Computed values

antimonselite (Sb2Se3) by HSE06@PBE => calculated smallest direct gap 1.416 eV; vs observed: smallest direct gap = 1.22 eV
LaMgKH6 (P3m1) by r2SCAN meta-GGA => calculated smallest direct gap 3.358 eV
Ga4YBN6 (P3m1) by HSE06@PBE => calculated smallest direct gap 2.876 eV
wurtzite SiGe (P63mc), +2.4% strain applied along the [11-20] axis by HSE06 hybrid DFT (remark: doubtful: the step to a band edge, which was taken from another method's bands, may not hold here) => calculated smallest direct gap 0.752 eV